Calculated properties

At the PBEsol on HSE06 geometries level, Mo on Zr's site in monoclinic ZrO2 [P21/c] (charge -1, spin 3/2, about C1 symmetry, nucleus: O with 2 Zr at 2.00 to 2.13 Å and 1 Mo at 2.03 Å, 2.03 Å from the atom with the most spin) shows an a_iso(¹⁷O) of 1.58 MHz, an anisotropic part b of the ¹⁷O hyperfine interaction (A∥ = a_iso + 2b) of 1.72 MHz, a ¹⁷O NQCC of -1.28 MHz and an integrated spin magnetization in the atom's Voronoi volume of 0.097 electrons.
At the DFT-HSE06 level, hafnium-site titanium in HfO2 [Pca21] (charge -1, spin 1/2, about C1 symmetry, nucleus: O with 2 Hf at 2.01 to 2.10 Å and 1 Ti at 2.11 Å, 2.11 Å from the atom with the most spin) (remark: the electron may be partly the host's own) shows an a_iso(¹⁷O) of 3.07 MHz, an anisotropic part b of the ¹⁷O hyperfine interaction (A∥ = a_iso + 2b) of -1.46 MHz, a ¹⁷O NQCC of 1.80 MHz, an EFG asymmetry parameter η of 0.65, an integrated spin magnetization in the atom's Voronoi volume of 0.011 electrons and a local p-channel spin population (PAW-sphere projection) of -0.002 electrons.
At the DD-PBE0 on HSE06 geometries level, the fluorine-zinc pair (F_{O}–Zn_{Al}) in alpha-Al2O3 [R-3c] (charge +1, spin 1/2, about C1 symmetry, nucleus: O with 3 Al at 1.84 to 1.95 Å and 1 Zn at 1.91 Å, 2.78 Å from the atom with the most spin) shows an a_iso(¹⁷O) of -4.95 MHz, an anisotropic part b of the ¹⁷O hyperfine interaction (A∥ = a_iso + 2b) of -4.32 MHz, a ¹⁷O NQCC of 2.64 MHz and an integrated spin magnetization in the atom's Voronoi volume of 0.022 electrons.